1. Pd-for-Ti substitution in amorphous Ti38B25N37, site average: r2SCAN (remark: a learned potential made the glass) Bader charge of Pd -0.11 e, Bader volume of Pd 17.4 Å³, magnetic moment of Pd 0 μB, distance from Pd to its nearest atom 2.09 Å
2. VN (P-6m2), Pd migration by the vacancy mechanism, on V's site, paired with a vacancy of V: r2SCAN (remark: a structure wasn't relaxed in its final electronic state) Bader charge of Pd (in the lowest state) 0.42 e, magnetic moment of Pd (in the lowest state) 0 μB, relaxation volume (in the lowest state) 3.1 Å³, shortest Pd-N distance (in the lowest state) 2.04 Å
3. Pd interstitial in a-Ru72B28, initial guess: largest voids, structure relaxed, mean across sites: r2SCAN (remark: a learned potential made the glass) Bader charge of Pd (at rest) -0.22 e, Bader volume of Pd (at rest) 14.4 Å³, magnetic moment of Pd (at rest) 0 μB, distance from Pd to its nearest atom (at rest) 2.23 Å
4. bare Pd(111), surface Pd atom (bonded to 9 Pd, and to O of the adsorbate; 0.1 Å above the adsorbate-free surface's top heavy atom; one of 3 alike) beside adsorbed atomic O, coverage 0.95 per nm²: r2SCAN on r2SCAN+rVV10 geometries Bader charge of Pd (ground state) 0.23 e, Bader charge of Pd (with the core hole, counting its charge) 0.33 e
5. cubic CHf (Fm-3m, No. 225), Pd diffusion by exchange with a vacancy, substitutional on the Hf site, paired with V_Hf: r2SCAN Bader charge of Pd (at the transition state) 0.21 e, magnetic moment of Pd (at the transition state) 0 μB, relaxation volume (at the transition state) 0.9 Å³, shortest Pd-C distance (at the transition state) 2.31 Å